With TM, we obtain for the (101) surface of Fe3Pt2 (space group I4/mmm) (7.9 Å film) a work function of 4.69 eV.
With vdW-DF2, we obtain for the (11-20) surface of Ti2Ru4PtAl3 (space group R3m) (8.5 Å film) a work function of 4.91 eV.
Calculations on the hexagonal Ga3 Ge2 Ru1 Y3(10-10) surface (space group P-62m, No. 189) (6.0 Å thick film) with DFT-PBEsol yield a work function of 3.40 eV.
Calculations on the hexagonal Al1 Cu3 Nb2(10-10) surface (space group P6_3/mmc, No. 194) (12.8 Å thick film) with DFT-r2SCAN yield a work function of 3.98 eV.